With DFT-LDA, we obtain for ordered Sc0.5In0.5N in No. 141 a volume per atom of 12 Å^3/atom.